Calculated properties

At the r²SCAN level, Ba7Ca intermetallic [Im-3m, cubic] shows a ΔE_f of 0.01 eV atom⁻¹.

At the r²SCAN level, nickel beryllium germanide (NiBe4Ge) [F-43m, cubic] shows a ΔE_f of 0.01 eV atom⁻¹.